Calculated properties

wurtzite ZnO, Pt_Zn defect, ground-state structure at each charge state q; HSE06 (remark: the spin is unsure; not checked against measurements); (+1/0) charge transition level above the VBM at -1.5% hydrostatic volume change: 1.818 eV; (+1/0) charge transition level above the VBM at +1.5% hydrostatic volume change: 1.823 eV; ε(+1/0) − E_VBM at -2% biaxial (001) strain: 1.857 eV; ε(+1/0) − E_VBM at +2% biaxial (001) strain: 1.784 eV; thermodynamic transition level (+1/0) relative to the valence band maximum, uniaxial stress along [100] giving -1% strain, energetically preferred orientation: 1.819 eV; thermodynamic transition level (+1/0) relative to the valence band maximum, uniaxial stress along [100] giving +1% strain, energetically preferred orientation: 1.817 eV